Computed values

β-Si3N4, Ti_{Si}–C_{Si} pair, charge +1, C1 symmetry, atom: the defect's C, with 3 N as neighbours by r2SCAN meta-GGA -> on-site force constant (stiffest axis, with all other atoms held) 54.8 eV/Å², on-site force constant (middle axis, with all other atoms held) 51.5 eV/Å², on-site force constant (softest axis, with all other atoms held) 17.1 eV/Å²
clean (111) surface of platinum, reaction Mo(NtBu)2(NMe2)2 → C12H29MoN4* + H* (by C-H scission; Mo(NtBu)2(NMe2)2 = bis(tert-butylimido)bis(dimethylamido)molybdenum), in-plane cell area 1.07 nm², pressure of the gas 10 Pa by transition-state theory on r2SCAN+rVV10 (remark: this method missed its lab check on sticking probabilities; its electronic state is in doubt; with estimated vibrations) -> log10 of the net rate per site in s⁻¹, ignoring competing reactions (150 °C) 4.1, log10 of the net rate per site in s⁻¹, ignoring competing reactions (250 °C) 4.1, log10 of the net rate per site in s⁻¹, ignoring competing reactions (350 °C) 4.1, log10 of the net rate per site in s⁻¹, ignoring competing reactions (450 °C) 4.0
single Na atom on S-deficient freestanding monolayer 1H-NbS2, one S atom removed from the top surface, at the highest point of the minimum-energy path through the sheet by rev-vdW-DF2 -> height above the sheet's mid-plane -0.65 Å, Bader charge of Na 0.78 e, Hirshfeld moment of Na 0.00 μB, net spin moment 0 μB, shortest Na-S distance 2.39 Å, shortest Na-Nb distance 3.08 Å
amorphous In-Ga-Zn oxide (In:Ga:Zn = 1:1:2), H atom (of a hydroxyl; nearest O at 0.998 and 1.76 Å; its O has Ga at 1.94 Å (which has 4 O), Zn at 2.05 Å (4 O), Zn at 2.21 Å (5 O)) at interstitial H (charge +1; as a hydroxyl; nearest metals Ga at 2.4 Å, Zn at 2.5 Å, Zn at 2.6 Å, Zn at 2.8 Å and Ga at 2.9 Å) by LAK on r2SCAN geometries (remark: such values missed their lab check, which had only other elements; a learned potential made the glass) -> quadrupole coupling C_Q of ²H 0.197 MHz, field-gradient asymmetry η 0.04